Calculated properties

MACE-MPA-0 (machine-learned potential) run on barium zirconium silicide (BaZrSi₂) (space group Amm2) finished: G_H = 26.95 GPa, Young's modulus (Voigt–Reuss–Hill average) = 68.21 GPa, isotropic Poisson ratio (VRH) = 0.265, polycrystalline longitudinal sound velocity = 4.326 km s⁻¹, transverse acoustic velocity v_T in polycrystalline form = 2.445 km s⁻¹, elastic Debye temperature θ_D = 272.5 K
PBEsol run on CeLaTe6, sheet, +0.5% biaxial strain in its plane finished: work function Φ = 4.78 eV
PBE run on AgInBi2 (space group C2/m), on the lattice of AgInSn2 finished: D(E) averaged from about 0.2 eV below to about 0.2 eV above E_F = 0.468 states/eV per atom, ⟨v_F⟩ = 9.520 10⁵ m/s
rSCAN run on ordered AgGa₀.₅Al₀.₅O₂ (space group C2/m) finished: volume per atom = 10.9 A^3/atom
rev-vdW-DF2 run on B1 N2 Sb1 (space group P-6m2) finished: density = 5.406 g/cm^3, ⟨d_NN⟩ = 1.981 Å, a = 3.431 Å, Sb-site bond length averaged over the 3 nearest neighbours = 1.981 Å
PET-OMat-S (machine-learned potential) run on Mn3Fe5 (space group Cmm2) finished: volume per atom = 11.3 A^3/atom
PET-OMat-S (machine-learned potential) run on K2 Pt1 S1 Se1 (space group Pmmm), under biaxial strain of -0.8% in the (001) plane finished: frequency of the lowest Γ-point optical mode (negative values denote imaginary frequencies) = 32.18 cm-1
r2SCAN run on C4 Mo1 Si3 (space group P3m1) finished: ΔE_f = -0.11 eV per atom
MACE-MPA-0 (machine-learned potential) run on gold copper gallium oxide (AuCuGa₂O₄) (space group P-6m2) finished: K_0 = 127 GPa
GW (G0W0 from LDA) run on rock-salt CsBr finished: calculated E_g^dir = 6.596 eV [measured: CsBr (CsCl type, Pm-3m): band gap 7.3 eV (mostly low-temperature values)]
PBE run on titanium nickel boride (Ti₂Ni₂₁B₆) (space group Fm-3m) finished: net magnetization = 0.00 μB per atom
GFN1-xTB (tight binding) run on SnGe (space group C2/m) finished: frequency of the lowest Γ-point optical mode (negative values denote imaginary frequencies) = 16.69 cm-1
PBE run on lithium scandium cobalt hydride (LiScCoH₅) (space group P4/nmm), under biaxial strain of -3% in the (001) plane (remark: without LO-TO splitting) finished: highest optical phonon frequency at Γ = 1854 cm-1
PBEsol run on ordered Sn₀.₅Si₀.₅O₂ (space group Cmmm) finished: ΔE_f = -2.12 eV per atom
TPSS run on Co1 Ge1 Pt1 Si1 (space group Pmn2₁) finished: D(E) averaged from about 0.2 eV below to about 0.2 eV above E_F = 0.198 states/eV per atom
SCAN run on ordered Zr₀.₅Ti₀.₅Si₂ (space group Amm2) (remark: doubtful: it includes the strain energy of another functional's geometry) finished: ΔE_f = -0.57 eV per atom